Computed values

Formula, Case, Functional, Remark, Result
reaction IrF₆(g) + SiH₃N(CH₃)₂(g) → Ir(N(CH₃)₂)F₅(g) + SiH₃F(g) (ligand exchange), -, PBE0-D3(BJ)//ωB97X-D3(BJ), "not checked against measurements; part of the path wasn't followed, so the barrier may be higher; strong spin-orbit coupling is left out", "transition-state enthalpy at 298 K (relative to the separated reactants, doublet path) -4.5 kJ/mol"
Al(Me-amd) adsorbed on Al/Ni-terminated NiAl(110), "Me-amd: N,N'-dimethylacetamidinate", RPBE//rev-vdW-DF2, the same calculation in rev-vdW-DF2 missed its lab check, "formation energy ΔEf with respect to solid aluminum and gaseous CH₄, NH₃ and H₂ 3.78 eV"
amorphous SiO₂ with an OH coverage of 4.1 nm⁻², "etch step (*O)SiF3 + HF(g) → *OH + SiF4(g) (HF breaking the last Si-O back bond, with a neighbouring group of the surface as the proton's relay; once the site has reacted with 1 HF), four-coordinate silicon site, initial bond distances 1.56, 1.57 and 1.57 Å to fluorine and 1.59 Å to oxygen, 1.45 nm² cell", RPBE//r2SCAN+rVV10, "r2SCAN+rVV10 missed its lab check on barriers; a higher saddle may lie on the way; a lower path may exist; one patch of a glass that a learned potential made; one site of one small amorphous model; the saddle covers only a later part of the step; the saddle covers only part of the step; the surface is metastable, as it has a lower form", "Ea,rev (from the adsorbed products) 2.55 eV"
Dy-substituted wurtzite AlN (8.33% cation-site substitution), "zero pressure, single Al₄₄Dy₄N₄₈ SQS realization, lowest switching path found with all atoms free to move independently, 48 f.u.", GGA-PBEsol, not checked against measurements, polarization switching barrier 71.8 meV per formula unit
aqueous half-reaction [Ir(NH3)5(H2O)]⁴⁺ + e⁻ ⇌ [Ir(NH3)5(H2O)]³⁺, -, PBE0-D3(BJ)/SMD//B3LYP-D4 with no outer waters and a literature proton hydration energy, the same calculation in ωB97M-V/SMD missed its lab check; the method's mean absolute error on like measurements is 0.38 V, E°_red (vs. SHE) 2.79 V
"Mg–Al pair (neutral atoms, isolated)", "energies in the center-of-mass system, collision at zero impact parameter, lowest state found", scalar-relativistic Hartree-Fock, not checked against measurements, r_min(E = 1 eV) 2.267 Å; r_min(E = 3 eV) 1.930 Å; r_min(E = 10 eV) 1.503 Å; r_min(E = 30 eV) 1.109 Å; r_min(E = 100 eV) 0.803 Å; r_min(E = 300 eV) 0.590 Å
removal of one chlorine atom from an isolated TiCl₃ molecule to leave TiCl₂, -, ωB97M-V//ωB97X-D3(BJ), not checked against measurements, "bond strength (BDE, 0 K) 4.39 eV"
bare Mo(110) surface, "tetrakis(dimethylamido)hafnium adsorbed on a full inhibitor layer of aniline (bound by aniline → C6H6N* + ½ H2; 2.6 per nm²), less one molecule per cell,, 1.54 nm² periodic slab model", r2SCAN+rVV10, not checked against measurements, "molecular E_ads, negative for exothermic adsorption -1.11 eV"
a single Mo adatom at a B step (with a triangular microfacet) of Ru(0001), -, transition-state theory on RPBE with PBEsol's prefactor, the same calculation in r2SCAN+rVV10 missed its lab check on barriers, "downhill hop rate across the step edge, per path, 25 °C 0.021 s⁻¹; downhill hop rate across the step edge, per path, 100 °C 14 s⁻¹; downhill hop rate across the step edge, per path, 250 °C 25000 s⁻¹; downhill hop rate across the step edge, per path, 400 °C 1.6e+06 s⁻¹"
amorphous Al₂O₃ with 7.2 OH/nm², "reaction [C5H7O2]* + Mo(PhEt)2 → [C5H7O2]Mo(PhEt)* + PhEt (Mo(PhEt)2 = bis(ethylbenzene)molybdenum) at a full inhibitor layer of acetylacetone (enol) (bound by Hacac + OH* → C5H7O2* + H2O; 3.6 per nm²), less one molecule per cell,, 1.11 nm² periodic slab model", HSE06-D3(BJ)//r2SCAN+rVV10, not checked against measurements; one patch of a glass that a learned potential made; the slab has a lower form, "reaction energy before product desorption, relative to the separated reactants 0.69 eV; energy of the separated products relative to the separated reactants 1.30 eV"
electron-attachment-induced fragmentation of gaseous Sn(CF₃) into CF₃⁻ and a neutral tin atom, -, r2SCAN-D4//ωB97X-D3(BJ), not checked against measurements; an atom's spin-orbit lowering may be too small, thermodynamic threshold (T = 0 K) 0.66 eV
In-Ga-O in the amorphous phase (In:Ga at. ratio 3:1), "O atom (bonded to 4 In; 2.76 Å from the defect) at an O vacancy (charge +2; the missing O was bonded to 3 In; nearest metals In at 2.2 Å, In at 2.3 Å, In at 2.3 Å, In at 3.6 Å and In at 3.6 Å)", r²SCAN, "not checked against measurements; a learned potential made the glass; without the cell's charged background, about 0.2 eV higher per unit of positive charge; with the core hole its sign may differ", "O 1s binding energy shift without final-state effects, relative to the O average in the defect-free film 0.10 eV; O 1s BE shift (initial state only, same atom, defective minus pristine) 0.23 eV"
In-Ga-O in the amorphous phase (In:Ga at. ratio 2:1), "In atom (bonded to 6 O at 2.05 to 2.45 Å), defect-free, melt-quenched sample 2", HSE06 on r2SCAN geometries, "such values missed their lab check, which had only other elements; a learned potential made the glass", ¹¹⁵In quadrupole coupling C_Q (eQV_zz/h) 342 MHz
polar Pca2₁ HfO₂ containing Be on 6.25% of cation sites together with compensating O-site vacancies on 3.12% of O sites, "σ = 0, Hf₃₀Be₂O₆₂ SQS (one configuration), monodomain, direction 1 = longest axis, direction 3 = +P defined from the fluorite structure", r2SCAN+rVV10, not checked against measurements, C11 347 GPa; C22 381 GPa; C33 387 GPa; C23 129 GPa; C13 111 GPa; C12 136 GPa
the gas-phase dissociation MoCp2 → MoCp + Cp, -, r2SCAN-D4//ωB97X-D3(BJ), not checked against measurements, "bond strength (BDE, 0 K) 5.13 eV"
HfSiO₄/Si(001), Hf atom (bonded to 6 O at 1.94 to 2.31 Å; 3.1 Å into the amorphous HfSiO4 from the interface) in a stack, HSE, one small model of the interface, "q_Hf (IAO, ground state) 1.69 e"